Relaxed structures from a DFT study of the Al vacancy at the perfect basal screw dislocation in AlN (P63mc)

They can include metastable forms and reference structures, such as a clean host or a free molecule. Learned potentials proposed many of the starting structures, and made any amorphous part.

The defect in the dipole's cell (Al287N288, charge -1, net moment 2 μB), relaxed in r2SCAN:
575
Lattice="16.2484 -14.9327 1.5532 16.1962 14.9327 -1.5536 0 0 12.4276" pbc="T T T"
N 22.703 7.215 -0.698
Al 10.129 7.761 -0.597
Al 20.926 7.779 -0.48
N 20.924 9.678 -0.457
Al 11.926 10.246 -0.458
N 20.919 4.739 -0.353
Al 11.943 5.279 -0.38
N 11.926 7.174 -0.437
N 17.322 7.184 -0.36
Al 15.528 7.77 -0.357
N 15.526 9.665 -0.366
Al 17.321 10.258 -0.36
N 15.541 4.689 -0.268
Al 17.334 5.288 -0.276
N 17.316 12.154 -0.297
Al 15.522 12.743 -0.278
N 11.929 2.186 -0.152
N 17.327 2.201 -0.083
Al 15.537 2.791 -0.111
Al 20.938 2.865 -0.142
N 15.567 -0.294 0.136
Al 17.356 0.303 0.126
N 25.508 2.13 0.052
Al 29.039 2.791 0.134
N 21.003 -0.264 0.243
Al 11.96 0.283 0.166
N 3.772 2.197 0.173
N 17.358 -2.78 0.306
Al 15.565 -2.193 0.275
N 11.968 -2.796 0.357
Al 20.98 -2.168 0.415
N 10.2 -0.315 0.354
Al 22.801 0.431 0.373
Al 10.177 -2.205 0.5
Al 7.443 2.781 0.514
Al 25.41 5.273 0.544
N 10.171 -5.262 0.604
Al 22.764 -4.669 0.637
N 22.759 -2.772 0.624
N 7.441 4.677 0.58
N 26.379 -5.276 0.929
Al 6.536 -4.695 0.932
N 23.647 4.921 0.946
N 9.214 7.165 0.941
Al 23.638 7.686 0.867
N 6.52 -2.784 0.956
Al 26.381 -2.184 1.041
Al 9.226 5.266 0.954
N 20.014 7.201 1.102
Al 12.833 7.765 1.123
N 12.833 9.657 1.103
Al 20.02 10.254 1.113
N 28.171 -2.797 1.182
Al 4.731 -2.208 1.165
N 26.384 -0.311 1.188
N 9.178 2.181 1.24
N 12.849 4.684 1.201
Al 20.027 5.311 1.204
N 14.628 7.177 1.198
Al 18.223 7.777 1.185
N 18.22 9.672 1.186
Al 14.625 10.254 1.187
Al 6.481 0.314 1.297
N 18.233 4.699 1.289
Al 14.64 5.28 1.268
N 14.621 12.149 1.26
Al 18.22 12.74 1.264
N 4.718 -0.307 1.363
N 31.77 -0.293 1.413
Al 1.111 0.301 1.444
Al 28.139 0.311 1.364
N 20.016 2.205 1.438
Al 12.842 2.788 1.387
Al 18.226 2.8 1.445
N 14.63 2.194 1.457
N 14.645 -12.734 1.641
Al 18.239 -12.137 1.682
N 12.877 -0.304 1.734
N 18.262 -0.293 1.704
Al 14.657 0.293 1.669
Al 20.058 0.304 1.745
N 28.087 2.204 1.657
Al 26.204 2.793 1.709
N 18.259 -10.238 1.826
Al 14.661 -9.653 1.826
N 14.665 -2.787 1.842
Al 4.682 2.801 1.769
N 12.877 -10.243 1.873
Al 20.049 -9.644 1.921
N 14.663 -7.754 1.9
Al 18.256 -7.165 1.927
N 18.26 -5.271 1.925
Al 14.662 -4.684 1.913
N 20.048 -2.797 1.947
Al 12.87 -2.201 1.883
Al 18.263 -2.193 1.852
Al 9.222 0.263 1.898
N 6.436 2.169 1.932
N 20.052 -7.75 2.018
Al 12.864 -7.171 1.968
N 12.871 -5.274 1.989
Al 20.056 -4.687 1.999
N 26.354 4.673 2.044
N 9.268 -7.733 2.127
N 9.236 -2.79 2.095
N 23.679 -0.257 2.055
Al 6.506 5.265 2.122
Al 23.669 -7.174 2.24
N 23.674 -5.273 2.215
Al 9.241 -4.703 2.181
Al 23.668 -2.173 2.188
N 7.452 -5.293 2.457
Al 25.465 -4.678 2.466
Al 7.454 -2.204 2.496
Al 22.743 5.252 2.506
N 22.7 7.187 2.476
Al 10.13 7.759 2.508
N 25.448 -2.781 2.554
N 10.158 4.676 2.555
Al 20.929 7.775 2.64
Al 11.928 10.247 2.648
N 3.814 -2.781 2.72
N 7.501 -0.303 2.705
Al 25.416 0.314 2.743
Al 11.944 5.278 2.726
N 11.927 7.174 2.67
N 17.321 7.184 2.748
Al 15.528 7.77 2.75
N 15.527 9.664 2.74
N 20.927 9.675 2.651
Al 17.321 10.257 2.748
Al 29.074 -2.188 2.758
Al 10.154 2.789 2.782
N 15.538 4.688 2.839
N 20.925 4.699 2.761
Al 17.33 5.288 2.831
N 17.317 12.154 2.81
Al 15.523 12.743 2.827
N 29.077 -0.294 2.898
N 2.02 -0.294 2.971
Al 3.805 0.303 2.964
Al 30.856 0.302 2.98
N 11.93 2.186 2.954
N 17.318 2.198 3.022
Al 15.531 2.791 2.994
Al 20.827 2.825 2.984
N 17.337 -12.733 3.209
Al 15.544 -12.14 3.21
N 15.561 -0.297 3.241
Al 17.349 0.297 3.23
Al 29.02 2.793 3.214
Al 11.96 0.283 3.272
N 22.44 2 3.262
N 3.772 2.196 3.278
N 15.564 -10.243 3.364
Al 11.94 -9.668 3.447
Al 17.353 -9.65 3.386
N 17.357 -2.786 3.411
Al 15.563 -2.196 3.381
N 20.893 -0.372 3.361
N 25.366 2.186 3.373
N 20.958 -10.233 3.474
N 11.956 -7.76 3.524
N 17.355 -7.755 3.47
Al 15.559 -7.167 3.457
N 15.565 -5.271 3.467
Al 11.961 -4.693 3.549
Al 17.358 -4.682 3.47
N 11.966 -2.798 3.463
Al 20.929 -2.24 3.524
N 10.2 -0.316 3.458
Al 20.961 -7.168 3.59
N 20.964 -5.269 3.578
Al 10.175 -2.206 3.603
Al 22.674 0.176 3.551
Al 7.444 2.781 3.62
Al 25.432 5.259 3.647
Al 10.157 -7.174 3.675
N 10.168 -5.27 3.721
Al 22.759 -4.676 3.744
N 22.742 -2.774 3.734
N 7.442 4.678 3.686
N 22.754 -7.768 3.767
N 26.381 -5.277 4.034
Al 6.537 -4.694 4.028
N 9.215 7.165 4.047
Al 23.637 7.758 3.975
N 6.521 -2.784 4.061
Al 26.384 -2.186 4.145
N 23.657 4.671 4.087
Al 9.226 5.266 4.061
N 20.012 7.19 4.211
Al 12.834 7.765 4.23
N 12.834 9.657 4.209
Al 20.022 10.253 4.22
N 28.175 -2.794 4.287
Al 4.731 -2.208 4.272
N 26.4 -0.304 4.285
N 9.179 2.181 4.347
Al 23.723 2.784 4.261
N 12.849 4.683 4.308
Al 20.024 5.3 4.313
N 14.628 7.177 4.305
Al 18.223 7.774 4.293
N 18.223 9.669 4.294
Al 14.627 10.252 4.294
Al 6.481 0.315 4.402
N 18.227 4.698 4.396
Al 14.639 5.28 4.375
N 14.627 12.146 4.366
Al 18.222 12.74 4.37
N 4.719 -0.307 4.469
N 31.772 -0.292 4.514
Al 1.113 0.302 4.548
Al 28.166 0.291 4.468
Al 12.841 2.788 4.494
N 14.629 2.194 4.566
N 19.952 2.187 4.572
Al 18.192 2.8 4.568
N 14.632 -12.732 4.739
Al 18.239 -12.137 4.785
N 12.875 -0.304 4.841
N 18.229 -0.305 4.82
Al 14.655 0.292 4.777
N 28.153 2.188 4.773
N 18.259 -10.238 4.932
Al 14.653 -9.655 4.928
N 14.663 -2.788 4.949
Al 20.011 0.292 4.852
Al 4.683 2.802 4.874
Al 26.387 2.801 4.905
N 12.863 -10.244 4.977
Al 20.049 -9.644 5.028
N 14.659 -7.756 5.007
Al 18.253 -7.167 5.034
N 18.255 -5.274 5.034
Al 14.661 -4.685 5.019
Al 12.869 -2.202 4.989
Al 18.248 -2.2 4.966
Al 9.223 0.263 5.004
N 6.436 2.17 5.038
N 20.05 -7.751 5.125
Al 12.861 -7.172 5.068
N 12.87 -5.276 5.094
Al 20.051 -4.695 5.121
N 20.034 -2.806 5.084
N 9.236 -7.763 5.246
N 9.239 -2.781 5.202
N 23.709 -0.331 5.155
N 26.381 4.688 5.162
Al 6.507 5.265 5.229
Al 23.67 -7.175 5.347
N 23.675 -5.272 5.322
Al 9.248 -4.685 5.287
Al 23.679 -2.214 5.315
N 7.455 -5.264 5.567
Al 25.472 -4.687 5.575
Al 7.453 -2.2 5.601
N 22.722 7.168 5.561
Al 10.131 7.756 5.617
N 25.464 -2.793 5.661
N 10.158 4.676 5.662
Al 22.73 5.263 5.65
Al 20.933 7.767 5.742
N 3.816 -2.782 5.828
N 7.501 -0.301 5.811
Al 25.444 0.286 5.846
Al 11.944 5.278 5.833
N 11.928 7.173 5.777
N 15.529 9.663 5.847
N 20.934 9.667 5.756
Al 11.93 10.243 5.756
Al 29.082 -2.195 5.866
Al 10.154 2.789 5.889
N 15.537 4.689 5.947
N 20.93 4.698 5.864
Al 17.33 5.289 5.942
N 17.321 7.183 5.856
Al 15.528 7.769 5.858
Al 17.323 10.256 5.855
N 17.32 12.152 5.916
Al 15.527 12.741 5.935
N 29.092 -0.302 6.004
N 22.648 2.16 5.981
N 2.022 -0.294 6.076
Al 3.806 0.305 6.07
Al 30.87 0.298 6.086
N 11.93 2.187 6.062
N 17.307 2.198 6.144
Al 15.525 2.791 6.109
Al 20.904 2.797 6.063
N 17.338 -12.733 6.312
Al 15.545 -12.14 6.307
Al 17.337 0.299 6.346
Al 29.069 2.798 6.332
N 15.553 -0.298 6.353
Al 11.96 0.284 6.38
N 3.774 2.197 6.383
N 25.403 2.2 6.444
N 15.563 -10.242 6.465
Al 17.353 -9.649 6.491
N 17.35 -2.786 6.527
Al 15.559 -2.195 6.49
N 20.936 -0.313 6.451
N 20.959 -10.232 6.581
Al 11.965 -9.646 6.558
N 17.355 -7.754 6.578
N 11.957 -7.749 6.63
Al 15.559 -7.166 6.562
N 15.563 -5.27 6.574
Al 17.356 -4.681 6.58
N 11.966 -2.798 6.57
Al 20.952 -2.206 6.63
N 10.201 -0.312 6.566
Al 22.705 0.315 6.567
Al 20.961 -7.171 6.699
N 20.965 -5.276 6.689
Al 11.962 -4.693 6.654
Al 10.177 -2.199 6.711
Al 7.443 2.782 6.728
Al 10.155 -7.174 6.782
N 10.166 -5.271 6.823
N 22.743 -2.789 6.847
N 7.441 4.678 6.793
Al 25.451 5.276 6.773
N 22.755 -7.769 6.875
Al 22.759 -4.683 6.858
N 26.384 -5.281 7.144
Al 6.534 -4.676 7.139
Al 23.644 7.761 7.08
N 6.519 -2.774 7.169
N 23.674 4.688 7.198
Al 9.226 5.265 7.169
N 9.215 7.164 7.155
Al 26.394 -2.192 7.253
N 20.018 7.187 7.313
Al 12.834 7.763 7.337
N 12.836 9.655 7.317
Al 20.024 10.252 7.326
N 28.182 -2.798 7.395
Al 4.729 -2.202 7.38
N 26.42 -0.305 7.382
Al 23.692 2.788 7.361
N 12.848 4.684 7.416
Al 20.029 5.292 7.417
N 14.628 7.176 7.412
Al 18.226 7.772 7.399
N 18.225 9.668 7.401
Al 14.628 10.251 7.401
Al 6.481 0.317 7.51
N 9.179 2.182 7.454
N 18.233 4.697 7.502
Al 14.639 5.28 7.484
N 14.63 12.145 7.473
Al 18.221 12.739 7.478
N 4.717 -0.304 7.577
N 31.78 -0.295 7.622
Al 28.183 0.293 7.572
Al 12.84 2.789 7.604
Al 1.119 0.301 7.655
N 14.627 2.194 7.679
N 20.002 2.202 7.664
Al 18.224 2.798 7.668
N 14.659 -12.736 7.847
Al 18.242 -12.136 7.889
N 18.249 -0.295 7.922
Al 14.654 0.294 7.889
N 28.175 2.193 7.867
N 18.26 -10.237 8.036
Al 14.667 -9.648 8.036
N 12.875 -0.304 7.95
Al 20.035 0.311 7.958
Al 4.681 2.801 7.981
Al 26.406 2.812 8.003
N 12.88 -10.239 8.082
Al 20.05 -9.644 8.135
N 14.663 -7.751 8.114
Al 18.257 -7.162 8.141
N 18.261 -5.267 8.141
Al 14.663 -4.682 8.127
N 14.663 -2.786 8.059
Al 12.869 -2.201 8.098
Al 18.257 -2.192 8.071
Al 9.223 0.267 8.112
N 6.435 2.171 8.145
N 20.052 -7.751 8.234
Al 12.866 -7.163 8.175
N 12.872 -5.27 8.2
Al 20.057 -4.679 8.226
N 20.047 -2.785 8.185
N 23.72 -0.291 8.222
N 9.239 -2.778 8.308
N 26.4 4.697 8.266
Al 6.506 5.265 8.336
N 9.243 -7.754 8.355
N 23.677 -5.275 8.431
Al 9.249 -4.682 8.392
Al 23.68 -2.184 8.406
Al 23.67 -7.175 8.456
N 7.455 -5.264 8.667
Al 25.471 -4.683 8.68
Al 7.454 -2.194 8.71
N 22.725 7.179 8.655
Al 10.131 7.759 8.724
N 25.462 -2.788 8.761
N 10.158 4.677 8.77
Al 22.741 5.275 8.765
Al 20.934 7.769 8.848
N 3.816 -2.783 8.933
N 7.501 -0.297 8.919
Al 25.462 0.297 8.939
Al 11.944 5.279 8.941
N 11.927 7.174 8.884
N 20.935 9.67 8.863
Al 11.93 10.243 8.863
Al 29.086 -2.196 8.975
Al 10.153 2.79 8.998
N 20.939 4.712 8.972
Al 17.331 5.287 9.046
N 17.32 7.183 8.96
Al 15.528 7.769 8.964
N 15.527 9.664 8.955
Al 17.322 10.257 8.961
N 17.317 12.153 9.024
Al 15.523 12.742 9.044
N 29.103 -0.303 9.108
N 22.691 2.191 9.052
N 15.539 4.688 9.053
N 2.021 -0.294 9.187
Al 3.804 0.307 9.179
Al 30.877 0.299 9.192
N 11.929 2.187 9.17
N 17.326 2.2 9.245
Al 15.537 2.79 9.213
Al 20.938 2.813 9.169
N 17.35 -12.734 9.419
Al 15.565 -12.137 9.416
Al 29.092 2.804 9.431
N 15.565 -0.294 9.46
Al 11.96 0.285 9.488
Al 17.354 0.302 9.453
N 3.773 2.198 9.493
N 25.436 2.2 9.502
N 15.572 -10.239 9.572
Al 17.36 -9.645 9.598
N 17.359 -2.778 9.633
Al 15.565 -2.192 9.597
N 20.956 -0.292 9.555
N 20.958 -10.233 9.688
Al 11.98 -9.638 9.666
N 11.964 -7.742 9.735
N 17.36 -7.75 9.685
Al 15.564 -7.161 9.669
N 15.568 -5.266 9.68
Al 17.361 -4.674 9.687
N 11.966 -2.795 9.677
Al 20.965 -2.186 9.736
N 10.2 -0.311 9.673
Al 22.727 0.344 9.653
Al 20.962 -7.164 9.806
N 20.969 -5.266 9.795
Al 11.964 -4.689 9.762
Al 10.177 -2.199 9.819
Al 7.443 2.781 9.835
Al 10.163 -7.164 9.892
N 10.169 -5.264 9.926
N 22.754 -2.77 9.947
N 7.441 4.678 9.9
Al 25.46 5.288 9.882
N 22.754 -7.769 9.982
Al 22.764 -4.669 9.962
N 26.383 -5.277 10.25
Al 6.535 -4.673 10.246
Al 23.645 7.774 10.181
N 6.519 -2.772 10.274
N 23.687 4.708 10.292
Al 9.226 5.266 10.275
N 9.215 7.165 10.262
Al 26.396 -2.193 10.354
N 20.009 7.196 10.414
Al 12.834 7.764 10.445
N 12.834 9.655 10.426
Al 20.021 10.255 10.432
N 28.184 -2.801 10.5
Al 4.729 -2.202 10.486
N 26.433 -0.317 10.466
Al 23.756 2.806 10.482
N 12.849 4.684 10.522
Al 20.023 5.304 10.519
N 14.628 7.176 10.519
Al 18.221 7.776 10.503
N 18.222 9.672 10.507
Al 14.625 10.253 10.509
Al 6.48 0.316 10.619
N 9.178 2.181 10.562
N 18.231 4.699 10.606
Al 14.641 5.28 10.59
N 14.622 12.148 10.582
Al 18.22 12.74 10.585
N 4.717 -0.303 10.684
N 31.772 -0.293 10.736
Al 28.189 0.298 10.671
Al 12.843 2.789 10.709
Al 1.113 0.302 10.767
N 14.631 2.195 10.782
N 20.025 2.215 10.771
Al 18.237 2.801 10.772
N 14.676 -12.735 10.948
N 28.213 2.193 10.949
Al 18.241 -12.136 11.001
N 18.27 -0.287 11.03
Al 14.657 0.295 10.993
N 18.26 -10.237 11.146
Al 14.675 -9.645 11.143
N 12.877 -0.303 11.056
Al 20.065 0.326 11.073
Al 4.681 2.801 11.09
Al 26.443 2.802 11.07
N 12.892 -10.233 11.185
Al 20.05 -9.644 11.241
N 14.669 -7.749 11.22
Al 18.26 -7.159 11.248
N 18.267 -5.263 11.247
Al 14.665 -4.68 11.234
N 14.665 -2.784 11.164
Al 12.87 -2.2 11.205
Al 18.267 -2.185 11.178
Al 9.222 0.263 11.221
N 20.052 -7.751 11.339
Al 12.872 -7.161 11.284
N 12.874 -5.268 11.307
Al 20.063 -4.669 11.332
N 20.059 -2.771 11.291
N 23.727 -0.269 11.334
N 6.435 2.17 11.253
N 9.239 -2.776 11.414
N 26.408 4.697 11.361
Al 6.507 5.264 11.443
N 9.247 -7.741 11.456
N 23.678 -5.272 11.535
Al 9.252 -4.679 11.499
Al 23.68 -2.158 11.513
Al 23.67 -7.173 11.561
N 7.459 -5.253 11.768
Al 25.469 -4.675 11.786
Al 7.453 -2.201 11.82
N 25.461 -2.78 11.867
N 10.158 4.676 11.876
Al 22.733 5.299 11.859
N 3.815 -2.781 12.038
N 7.5 -0.301 12.027
Al 25.49 0.317 12.015
N 22.668 2.202 12.023
Al 29.075 -2.191 12.085
Al 10.154 2.79 12.103
N 29.077 -0.298 12.228
N 2.02 -0.294 12.294
Al 3.804 0.305 12.287
Al 30.857 0.3 12.307
N 17.342 -12.734 12.531
Al 15.551 -12.14 12.534
N 15.568 -10.241 12.684
Al 17.357 -9.648 12.707
N 20.958 -10.233 12.795
Al 11.979 -9.64 12.772
N 17.358 -7.752 12.79
N 11.971 -7.742 12.839
Al 15.563 -7.163 12.779
N 15.567 -5.267 12.788
Al 17.36 -4.676 12.791
Al 20.963 -7.168 12.91
N 20.972 -5.273 12.896
Al 11.965 -4.691 12.87
Al 10.168 -7.164 12.998
N 22.755 -7.77 13.088
